First-principles data

Fe<sub>2</sub>La<sub>3</sub>Si<sub>2</sub>N<sub>3</sub> (space group I4/mmm)
functional: r2SCAN
mean atoms-in-molecules (AIM) basin volume for La: 19.8 Å^3
mean atoms-in-molecules (AIM) basin volume for Fe: 13.6 Å^3
mean atoms-in-molecules (AIM) basin volume for Si: 13.7 Å^3
mean atoms-in-molecules (AIM) basin volume for N: 16.1 Å^3

C<sub>10</sub>H<sub>14</sub>Br<sub>2</sub>Ru (space group P-1)
functional: r2SCAN+rVV10
mean atoms-in-molecules (AIM) basin volume for Ru: 15.1 Å^3
mean atoms-in-molecules (AIM) basin volume for C: 9.1 Å^3
mean atoms-in-molecules (AIM) basin volume for H: 6.6 Å^3
mean atoms-in-molecules (AIM) basin volume for Br: 35.5 Å^3

DyRhZn (space group Pnma)
functional: r2SCAN
mean atoms-in-molecules (AIM) basin volume for Dy: 16.4 Å^3
mean atoms-in-molecules (AIM) basin volume for Rh: 23.4 Å^3
mean atoms-in-molecules (AIM) basin volume for Zn: 15.6 Å^3

AgScY (space group I4mm)
functional: r2SCAN
mean atoms-in-molecules (AIM) basin volume for Y: 22.0 Å^3
mean atoms-in-molecules (AIM) basin volume for Sc: 17.5 Å^3
mean atoms-in-molecules (AIM) basin volume for Ag: 31.6 Å^3

NbCuCs<sub>2</sub>S<sub>4</sub> (space group Fddd)
functional: r2SCAN+rVV10
mean atoms-in-molecules (AIM) basin volume for Cs: 38.1 Å^3
mean atoms-in-molecules (AIM) basin volume for Cu: 13.8 Å^3
mean atoms-in-molecules (AIM) basin volume for Nb: 14.1 Å^3
mean atoms-in-molecules (AIM) basin volume for S: 33.6 Å^3

TlPdNd (space group P-62m)
functional: r2SCAN
mean atoms-in-molecules (AIM) basin volume for Nd: 20.6 Å^3
mean atoms-in-molecules (AIM) basin volume for Pd: 23.7 Å^3
mean atoms-in-molecules (AIM) basin volume for Tl: 26.4 Å^3

Y2HfCu4Ge4 (space group Immm)
functional: r2SCAN
mean atoms-in-molecules (AIM) basin volume for Y: 14.6 Å^3
mean atoms-in-molecules (AIM) basin volume for Hf: 15.9 Å^3
mean atoms-in-molecules (AIM) basin volume for Cu: 13.9 Å^3
mean atoms-in-molecules (AIM) basin volume for Ge: 20.8 Å^3

Li<sub>2</sub>U<sub>3</sub>O<sub>20</sub>P<sub>4</sub> (space group P-1)
functional: r2SCAN
mean atoms-in-molecules (AIM) basin volume for Li: 3.5 Å^3
mean atoms-in-molecules (AIM) basin volume for U: 14.9 Å^3
mean atoms-in-molecules (AIM) basin volume for P: 2.8 Å^3
mean atoms-in-molecules (AIM) basin volume for O: 16.6 Å^3

PtPd<sub>3</sub>La<sub>2</sub>Sb<sub>4</sub> (space group P-4m2)
functional: r2SCAN
mean atoms-in-molecules (AIM) basin volume for La: 23.4 Å^3
mean atoms-in-molecules (AIM) basin volume for Pd: 21.1 Å^3
mean atoms-in-molecules (AIM) basin volume for Pt: 24.1 Å^3
mean atoms-in-molecules (AIM) basin volume for Sb: 23.9 Å^3

RhNbHf<sub>2</sub> (space group P4/mmm)
functional: r2SCAN
mean atoms-in-molecules (AIM) basin volume for Hf: 15.2 Å^3
mean atoms-in-molecules (AIM) basin volume for Nb: 19.8 Å^3
mean atoms-in-molecules (AIM) basin volume for Rh: 22.9 Å^3

ZrTiBi (space group Cmcm)
functional: r2SCAN
mean atoms-in-molecules (AIM) basin volume for Zr: 19.2 Å^3
mean atoms-in-molecules (AIM) basin volume for Ti: 15.4 Å^3
mean atoms-in-molecules (AIM) basin volume for Bi: 29.9 Å^3

Sn<sub>2</sub>Ir<sub>2</sub>La<sub>5</sub> (space group Cmce)
functional: r2SCAN
mean atoms-in-molecules (AIM) basin volume for La: 24.3 Å^3
mean atoms-in-molecules (AIM) basin volume for Ir: 30.6 Å^3
mean atoms-in-molecules (AIM) basin volume for Sn: 42.8 Å^3

Zn<sub>3</sub>Pd<sub>4</sub>Ti<sub>2</sub> (space group C2/m)
functional: r2SCAN
mean atoms-in-molecules (AIM) basin volume for Ti: 9.9 Å^3
mean atoms-in-molecules (AIM) basin volume for Pd: 18.0 Å^3
mean atoms-in-molecules (AIM) basin volume for Zn: 13.0 Å^3

Zr3Cu4Si4 (space group Immm)
functional: r2SCAN
mean atoms-in-molecules (AIM) basin volume for Zr: 14.0 Å^3
mean atoms-in-molecules (AIM) basin volume for Cu: 13.2 Å^3
mean atoms-in-molecules (AIM) basin volume for Si: 17.2 Å^3

CdZnSeS (space group P3m1)
functional: r2SCAN
mean atoms-in-molecules (AIM) basin volume for Cd: 20.7 Å^3
mean atoms-in-molecules (AIM) basin volume for Zn: 14.6 Å^3
mean atoms-in-molecules (AIM) basin volume for Se: 31.0 Å^3
mean atoms-in-molecules (AIM) basin volume for S: 29.5 Å^3

Ni<sub>5</sub>Ca<sub>6</sub>O<sub>15</sub> (space group C2)
functional: r2SCAN+U
mean atoms-in-molecules (AIM) basin volume for Ca: 11.7 Å^3
mean atoms-in-molecules (AIM) basin volume for Ni: 7.0 Å^3
mean atoms-in-molecules (AIM) basin volume for O: 12.7 Å^3